Calculated properties

[optB86b-vdW] Au2AgAl in P4/mmm: computed band gap = 0.00 eV